Simulation summary

According to r2SCAN+rVV10, TiWCoPt in Pmmm has a volume of 14 Å³/atom.

According to SG4, BaCa in Cmmm, No. 65 has a lowest optical phonon at the zone centre (negative if imaginary) of 53.11 cm⁻¹.